According to r²SCAN+rVV10 on rescaled rev-vdW-DF2 geometries, a layer of atomic N on the W(110) surface (θ_N = 5.3 atoms/nm²) (remark: the same calculation in rev-vdW-DF2 missed its lab check on pure metals) has a mean adsorption energy per N atom (N taken from gaseous NH3 minus 3/2 H2, negative if exothermic) of -1.05 eV. At the r²SCAN+rVV10 on rescaled rev-vdW-DF2 geometries level, a layer of atomic N on the Ru(0001) surface (θ_N = 10.5 atoms/nm²) (remark: the same calculation in rev-vdW-DF2 missed its lab check on pure metals; metastable, as a structure with two adatoms bonded lies lower) shows a mean adsorption energy per N atom (N taken from gaseous NH3 minus 3/2 H2, negative if exothermic) of 0.57 eV.